Relaxed structures from a DFT study of Si on P's site at the In core of the Lomer edge dislocation in InP (F-43m)

They can include metastable forms and reference structures, such as a clean host or a free molecule. Learned potentials proposed many of the starting structures, and made any amorphous part.

The defect in the dipole's cell (In280P279Si, net moment 1 μB), relaxed in r2SCAN:
560
Lattice="20.6708 -20.9767 -2.0937 20.6722 20.9767 2.0832 0 0 16.707" pbc="T T T"
In 20.708 -18.762 -0.006
P 22.863 -17.262 -0.006
P 18.731 -17.211 -0.005
In 21.266 -12.773 -0.005
In 25.401 -12.805 -0.006
In 17.212 -12.65 -0.004
In 13.133 -12.45 -0.003
P 23.35 -11.263 -0.006
P 27.554 -11.343 -0.007
P 19.284 -11.201 -0.004
P 11.022 -11.1 -0.004
P 15.235 -11.102 -0.004
In 8.939 -6.934 -0.008
In 13.105 -6.934 -0.009
In 17.189 -6.828 -0.003
In 21.202 -6.74 -0.005
In 25.356 -6.733 -0.007
In 29.582 -6.651 -0.008
In 33.806 -6.651 -0.008
P 11.022 -5.572 -0.027
P 6.938 -5.429 -0.001
P 15.106 -5.429 -0.003
P 19.126 -5.226 -0.005
P 23.235 -5.221 -0.006
P 27.415 -5.172 -0.007
P 35.973 -5.173 -0.009
P 31.694 -5.058 -0.008
In 9.652 -1.178 -0.04
In 12.393 -1.179 -0.04
In 1.569 -0.762 -0.002
In 5.719 -0.842 -0.017
In 16.325 -0.841 -0.02
In 20.475 -0.761 -0.007
In 24.685 -0.733 -0.007
In 38.703 -0.733 -0.01
In 28.967 -0.646 -0.007
In 34.422 -0.646 -0.009
P 9.106 -2.603 2.03
P 12.937 -2.603 2.031
P 20.238 -20.207 2.083
In 23.13 -15.783 2.08
In 19.008 -15.744 2.083
P 21.114 -14.25 2.083
P 25.287 -14.316 2.081
P 17.12 -14.083 2.085
In 19.298 -9.754 2.084
In 23.366 -9.76 2.082
In 27.547 -9.795 2.08
In 11.022 -9.698 2.085
In 15.224 -9.701 2.084
P 8.919 -8.334 2.084
P 13.125 -8.333 2.083
P 17.27 -8.252 2.085
P 25.45 -8.251 2.082
P 21.315 -8.218 2.083
P 29.622 -8.203 2.081
In 11.022 -4.193 2.063
In 7.05 -4.011 2.088
In 14.995 -4.011 2.087
In 18.894 -3.761 2.083
In 23.011 -3.735 2.082
In 27.26 -3.66 2.081
In 36.128 -3.661 2.079
In 31.694 -3.509 2.08
P 5.258 -2.268 2.087
P 16.787 -2.267 2.084
P 20.876 -2.216 2.083
P 25.043 -2.204 2.082
P 38.345 -2.204 2.079
P 29.363 -2.114 2.081
P 34.025 -2.114 2.08
In 8.581 2.019 2.072
In 13.464 2.019 2.069
In 4.228 2.194 2.082
In 17.817 2.193 2.077
In 22.008 2.215 2.082
In 26.102 2.251 2.082
In 37.287 2.251 2.079
In 29.918 2.758 2.08
In 33.471 2.759 2.08
Si 11.022 3.19 2.079
P 6.476 3.583 2.09
P 15.569 3.583 2.087
P 19.853 3.715 2.083
P 23.985 3.765 2.083
P 27.81 4.07 2.081
P 35.578 4.071 2.08
P 31.694 4.472 2.081
In 8.943 8.004 2.085
In 13.103 8.004 2.084
In 17.315 8.171 2.084
In 21.451 8.203 2.083
In 25.504 8.327 2.082
In 29.583 8.526 2.081
P 11.023 9.607 2.085
P 15.162 9.634 2.085
P 19.367 9.713 2.084
P 23.432 9.775 2.083
P 27.481 9.874 2.081
In 25.527 14.148 2.083
In 17.361 14.244 2.085
In 21.514 14.237 2.083
P 19.481 15.755 2.084
P 23.59 15.751 2.083
In 11.022 4.798 4.146
In 20.712 -18.761 4.171
P 22.868 -17.259 4.17
P 18.734 -17.211 4.171
In 21.266 -12.773 4.171
In 25.401 -12.805 4.167
In 17.212 -12.65 4.173
In 13.133 -12.451 4.173
P 23.349 -11.263 4.17
P 27.549 -11.336 4.174
P 19.284 -11.201 4.172
P 11.022 -11.099 4.174
P 15.234 -11.103 4.173
In 8.943 -6.936 4.174
In 13.1 -6.936 4.173
In 17.191 -6.83 4.172
In 21.201 -6.74 4.171
In 25.355 -6.732 4.17
In 33.806 -6.65 4.167
In 29.582 -6.65 4.168
P 11.021 -5.56 4.172
P 6.941 -5.431 4.173
P 15.103 -5.431 4.171
P 19.124 -5.225 4.171
P 23.234 -5.221 4.171
P 27.414 -5.172 4.17
P 35.974 -5.172 4.168
P 31.694 -5.057 4.169
In 9.524 -1.355 4.175
In 12.518 -1.352 4.174
In 1.579 -0.762 4.176
In 5.729 -0.838 4.182
In 16.316 -0.838 4.179
In 20.466 -0.762 4.171
In 24.68 -0.733 4.17
In 38.708 -0.733 4.167
In 28.965 -0.646 4.169
In 34.423 -0.646 4.168
P 7.961 0.605 4.169
P 14.084 0.606 4.167
P 3.763 0.746 4.174
P 18.282 0.745 4.17
P 22.478 0.769 4.171
P 26.697 0.829 4.171
P 36.692 0.829 4.167
P 30.578 1.377 4.169
P 32.811 1.378 4.169
In 6.67 5.102 4.161
In 15.376 5.102 4.159
In 19.586 5.193 4.169
In 23.709 5.232 4.171
In 27.695 5.505 4.169
In 35.693 5.506 4.168
In 31.694 5.826 4.169
P 8.92 6.461 4.188
P 13.126 6.46 4.186
P 17.429 6.66 4.171
P 21.603 6.726 4.171
P 25.596 6.893 4.17
P 29.588 7.134 4.169
P 33.8 7.135 4.168
In 11.023 11.167 4.172
In 15.169 11.182 4.172
In 19.351 11.216 4.172
In 23.419 11.223 4.171
In 27.492 11.275 4.17
P 17.267 12.725 4.173
P 25.446 12.725 4.171
P 13.095 12.773 4.174
P 21.402 12.758 4.172
In 19.706 17.242 4.172
In 23.822 17.215 4.17
P 21.841 18.76 4.171
P 20.234 -20.206 6.26
In 23.13 -15.783 6.258
In 19.008 -15.744 6.26
P 25.288 -14.314 6.256
P 21.115 -14.25 6.259
P 17.121 -14.083 6.261
In 19.298 -9.754 6.26
In 23.366 -9.76 6.258
In 27.546 -9.79 6.259
In 11.022 -9.699 6.263
In 15.224 -9.701 6.261
P 8.919 -8.333 6.264
P 13.125 -8.333 6.263
P 17.27 -8.252 6.26
P 21.314 -8.219 6.259
P 25.448 -8.249 6.26
P 29.621 -8.2 6.259
In 11.021 -4.2 6.284
In 7.048 -4.018 6.261
In 14.996 -4.018 6.259
In 18.898 -3.766 6.262
In 23.011 -3.735 6.259
In 27.259 -3.66 6.258
In 36.129 -3.66 6.256
In 31.694 -3.508 6.257
P 9.105 -2.611 6.316
P 12.938 -2.611 6.315
P 5.255 -2.275 6.267
P 16.788 -2.275 6.264
P 20.875 -2.216 6.26
P 25.043 -2.204 6.259
P 38.345 -2.204 6.255
P 29.363 -2.113 6.258
P 34.025 -2.113 6.256
In 8.535 2.009 6.266
In 13.51 2.009 6.264
In 4.227 2.188 6.265
In 17.818 2.188 6.261
In 22.005 2.215 6.259
In 26.1 2.251 6.259
In 37.288 2.252 6.255
In 29.917 2.759 6.257
In 33.471 2.759 6.257
P 11.023 3.226 6.286
P 6.478 3.606 6.256
P 15.567 3.605 6.253
P 19.848 3.717 6.259
P 23.982 3.765 6.259
P 27.809 4.07 6.258
P 35.579 4.071 6.256
P 31.694 4.472 6.257
In 8.938 8.021 6.26
In 13.107 8.02 6.259
In 17.315 8.172 6.257
In 21.451 8.203 6.259
In 25.504 8.326 6.258
In 29.584 8.525 6.258
P 11.023 9.613 6.265
P 15.167 9.641 6.265
P 19.367 9.713 6.26
P 23.433 9.775 6.259
P 27.482 9.873 6.258
In 25.526 14.147 6.258
In 17.362 14.244 6.261
In 21.515 14.236 6.26
P 19.483 15.756 6.26
P 23.592 15.751 6.259
In 20.709 -18.761 8.349
P 22.864 -17.257 8.348
P 18.732 -17.21 8.348
In 21.266 -12.774 8.347
In 25.402 -12.805 8.345
In 17.213 -12.65 8.349
P 23.35 -11.263 8.346
P 27.554 -11.341 8.346
P 19.284 -11.202 8.348
P 15.235 -11.103 8.35
In 17.189 -6.831 8.348
In 21.203 -6.742 8.348
In 25.354 -6.73 8.347
In 29.582 -6.648 8.346
In 33.806 -6.648 8.345
P 19.126 -5.228 8.35
P 23.233 -5.22 8.347
P 27.414 -5.171 8.346
P 35.974 -5.171 8.345
P 31.694 -5.056 8.345
In 20.472 -0.762 8.349
In 24.683 -0.733 8.348
In 38.705 -0.733 8.344
In 28.966 -0.646 8.346
In 34.423 -0.646 8.345
P 18.289 0.742 8.348
P 22.482 0.77 8.348
P 26.698 0.829 8.347
P 36.69 0.83 8.344
P 30.577 1.378 8.346
P 32.811 1.377 8.345
In 6.665 5.102 8.346
In 15.38 5.101 8.344
In 19.586 5.193 8.347
In 23.709 5.232 8.347
In 27.695 5.505 8.346
In 35.693 5.505 8.345
In 31.694 5.826 8.346
P 17.428 6.662 8.347
P 21.602 6.726 8.347
P 25.595 6.893 8.346
P 29.588 7.134 8.346
P 33.8 7.134 8.345
In 19.351 11.216 8.348
In 23.419 11.223 8.346
In 27.492 11.275 8.346
P 25.446 12.724 8.345
P 21.402 12.758 8.348
In 19.706 17.242 8.348
P 21.841 18.761 8.348
In 13.133 -12.45 8.35
P 11.022 -11.1 8.351
In 8.939 -6.937 8.358
In 13.105 -6.937 8.357
P 11.022 -5.574 8.377
P 6.937 -5.433 8.352
P 15.106 -5.432 8.35
In 9.654 -1.199 8.388
In 12.391 -1.201 8.388
In 1.572 -0.762 8.354
In 5.722 -0.842 8.359
In 16.321 -0.841 8.356
P 7.929 0.622 8.354
P 14.115 0.623 8.352
P 3.755 0.742 8.353
In 11.023 4.81 8.361
P 8.922 6.452 8.351
P 13.123 6.452 8.35
In 11.023 11.173 8.35
In 15.171 11.186 8.351
P 17.269 12.727 8.351
P 13.095 12.776 8.351
In 23.818 17.21 8.35
P 20.233 -20.207 10.437
In 23.129 -15.782 10.438
In 19.008 -15.744 10.437
P 25.284 -14.311 10.436
P 21.113 -14.249 10.437
P 17.121 -14.083 10.437
In 19.298 -9.754 10.436
In 23.367 -9.762 10.435
In 27.546 -9.79 10.433
In 11.022 -9.698 10.44
In 15.226 -9.703 10.44
P 8.917 -8.337 10.446
P 13.127 -8.337 10.445
P 17.272 -8.253 10.437
P 21.316 -8.221 10.436
P 25.449 -8.249 10.433
P 29.622 -8.201 10.433
In 11.022 -4.136 10.447
In 7.057 -4.015 10.443
In 14.987 -4.015 10.442
In 18.9 -3.764 10.438
In 23.014 -3.736 10.437
In 27.261 -3.66 10.435
In 36.127 -3.66 10.433
In 31.694 -3.508 10.434
P 9.074 -2.587 10.446
P 12.97 -2.587 10.447
P 5.252 -2.279 10.443
P 16.792 -2.279 10.439
P 20.88 -2.217 10.437
P 25.045 -2.204 10.436
P 38.343 -2.204 10.432
P 29.364 -2.113 10.435
P 34.025 -2.113 10.433
In 8.511 2.014 10.446
In 13.533 2.014 10.444
In 4.218 2.186 10.443
In 17.827 2.186 10.439
In 22.007 2.215 10.437
In 26.101 2.251 10.436
In 37.287 2.252 10.432
In 29.917 2.759 10.434
In 33.471 2.759 10.434
P 11.022 3.212 10.44
P 6.465 3.614 10.441
P 15.58 3.614 10.438
P 19.852 3.719 10.437
P 23.984 3.766 10.436
P 27.809 4.071 10.435
P 35.578 4.071 10.433
P 31.694 4.472 10.434
In 8.944 8.014 10.44
In 13.101 8.013 10.439
In 17.314 8.172 10.436
In 21.451 8.203 10.436
In 25.504 8.326 10.435
In 29.583 8.526 10.435
P 11.023 9.612 10.439
P 15.162 9.635 10.438
P 19.366 9.713 10.436
P 23.432 9.775 10.435
P 27.481 9.874 10.435
In 25.526 14.145 10.434
In 17.363 14.247 10.438
In 21.513 14.235 10.437
P 23.59 15.748 10.438
P 19.483 15.757 10.437
In 20.708 -18.761 12.526
P 22.864 -17.258 12.525
P 18.732 -17.21 12.525
In 21.265 -12.773 12.526
In 25.401 -12.805 12.528
In 17.215 -12.652 12.527
In 13.133 -12.451 12.527
P 23.35 -11.263 12.525
P 27.549 -11.336 12.519
P 19.284 -11.2 12.526
P 11.022 -11.101 12.528
P 15.237 -11.106 12.527
In 8.946 -6.923 12.528
In 13.097 -6.923 12.527
In 17.192 -6.832 12.526
In 21.205 -6.742 12.524
In 25.357 -6.733 12.524
In 29.583 -6.65 12.523
In 33.805 -6.651 12.522
P 11.022 -5.549 12.53
P 6.933 -5.436 12.529
P 15.111 -5.436 12.528
P 19.129 -5.231 12.524
P 23.237 -5.222 12.524
P 27.415 -5.172 12.523
P 35.972 -5.173 12.521
P 31.694 -5.058 12.522
In 9.651 -1.223 12.53
In 12.391 -1.221 12.53
In 1.572 -0.763 12.531
In 5.726 -0.841 12.529
In 16.319 -0.841 12.526
In 20.473 -0.763 12.526
In 24.683 -0.733 12.524
In 38.705 -0.733 12.521
In 28.966 -0.646 12.523
In 34.422 -0.646 12.522
P 7.936 0.617 12.53
P 14.109 0.617 12.528
P 3.755 0.741 12.531
P 18.29 0.741 12.527
P 22.483 0.77 12.525
P 26.699 0.83 12.524
P 36.69 0.83 12.521
P 30.577 1.378 12.523
P 32.811 1.377 12.522
In 11.023 4.805 12.525
In 6.662 5.107 12.533
In 15.384 5.106 12.53
In 19.588 5.194 12.527
In 23.709 5.232 12.524
In 27.695 5.506 12.523
In 35.693 5.506 12.522
In 31.694 5.826 12.522
P 8.922 6.451 12.528
P 13.123 6.451 12.527
P 17.432 6.666 12.526
P 21.603 6.728 12.525
P 25.595 6.893 12.523
P 29.588 7.134 12.523
P 33.8 7.135 12.522
In 11.023 11.172 12.528
In 15.171 11.186 12.524
In 19.349 11.214 12.525
In 23.418 11.222 12.523
In 27.49 11.273 12.526
P 17.268 12.727 12.524
P 25.445 12.724 12.523
P 13.095 12.776 12.526
P 21.4 12.755 12.524
In 19.703 17.241 12.526
In 23.816 17.212 12.526
P 21.836 18.76 12.525
P 20.23 -20.207 14.613
In 23.129 -15.783 14.615
In 19.008 -15.745 14.615
P 25.287 -14.317 14.615
P 21.113 -14.25 14.614
P 17.121 -14.084 14.616
In 19.298 -9.753 14.615
In 23.366 -9.76 14.613
In 27.548 -9.795 14.613
In 11.022 -9.696 14.616
In 15.226 -9.701 14.613
P 8.917 -8.335 14.612
P 13.127 -8.335 14.611
P 17.272 -8.252 14.617
P 25.45 -8.251 14.612
P 21.315 -8.219 14.614
P 29.622 -8.203 14.611
In 11.022 -4.133 14.612
In 7.058 -4.011 14.614
In 14.986 -4.011 14.612
In 18.904 -3.766 14.61
In 23.016 -3.736 14.612
In 27.262 -3.661 14.611
In 36.126 -3.661 14.61
In 31.694 -3.509 14.611
P 9.075 -2.584 14.615
P 12.968 -2.584 14.614
P 5.246 -2.283 14.611
P 16.798 -2.283 14.608
P 20.883 -2.218 14.613
P 25.047 -2.204 14.612
P 38.341 -2.204 14.609
P 29.364 -2.114 14.611
P 34.024 -2.114 14.61
In 8.516 2.011 14.622
In 13.529 2.011 14.619
In 4.22 2.186 14.621
In 17.825 2.187 14.616
In 22.008 2.215 14.613
In 26.101 2.251 14.613
In 37.287 2.252 14.609
In 29.918 2.759 14.611
In 33.471 2.759 14.61
P 11.022 3.219 14.595
P 6.466 3.613 14.62
P 15.579 3.613 14.618
P 19.852 3.719 14.614
P 23.985 3.766 14.613
P 27.81 4.071 14.611
P 35.579 4.072 14.61
P 31.694 4.473 14.611
In 8.937 8.02 14.618
In 13.109 8.02 14.617
In 17.315 8.171 14.618
In 21.452 8.204 14.614
In 25.502 8.325 14.613
In 29.583 8.526 14.612
P 11.023 9.613 14.613
P 15.168 9.641 14.61
P 19.367 9.713 14.615
P 23.433 9.776 14.613
P 27.479 9.87 14.612
In 25.525 14.145 14.612
In 17.36 14.243 14.615
In 21.511 14.234 14.613
P 23.587 15.746 14.611
P 19.479 15.754 14.614
P 7.902 0.618 16.708
P 14.142 0.619 16.706
P 3.748 0.739 16.707
P 18.296 0.74 16.702
P 22.486 0.77 16.701
P 26.7 0.829 16.701
P 36.688 0.83 16.697
P 30.578 1.377 16.699
P 32.811 1.378 16.699
In 11.023 4.8 16.721
In 6.668 5.099 16.72
In 15.377 5.099 16.717
In 19.587 5.194 16.704
In 23.709 5.231 16.702
In 27.695 5.505 16.7
In 35.693 5.506 16.699
In 31.694 5.826 16.699
P 8.918 6.46 16.69
P 13.127 6.46 16.689
P 17.429 6.66 16.705
P 21.604 6.727 16.702
P 25.596 6.893 16.701
P 29.588 7.134 16.7
P 33.8 7.134 16.699
In 11.023 11.167 16.706
In 15.169 11.182 16.704
In 19.35 11.216 16.703
In 23.418 11.223 16.702
In 27.491 11.275 16.699
P 17.266 12.725 16.703
P 25.445 12.725 16.702
P 13.095 12.773 16.704
P 21.401 12.758 16.702
In 19.701 17.24 16.702
In 23.813 17.21 16.698
P 21.834 18.758 16.701
